According to ωB97X-D3(BJ), gaseous MoBr5 (name: molybdenum pentabromide) has a shortest Mo-Br distance (center to ligand) of 2.305 Å, a longest Mo-Br distance (center to ligand) of 2.403 Å, a smallest Br-Mo-Br angle of 85 degrees and a largest Br-Mo-Br angle of 148 degrees.